DFT results

formula	system	theory	remark	harmonic frequency ω [cm^-1]	harmonic frequency of the deuterated isotopologue (D replacing H) [cm^-1]
OH-terminated α-cristobalite SiO₂(101) with 4.9 single Si-OH groups per nm²	band of the rock of OH2 bonded to La (mixed with the wag of OH2 bonded to La; one mode per cell) at the reacting site before the step La-O-H* + HfCl4 → La-O-HfCl3* + HCl (earlier: LaCp3 binds at O-H and loses Cp as CpH, then H2O replaces the grafted group's Cp with OH, releasing CpH (twice)), 1.6 nm² cell	r2SCAN+rVV10	such values missed their lab check in r2SCAN+rVV10; other bonds also changed, which the equation doesn't show; less sure, as it couples to atoms that were held	597	435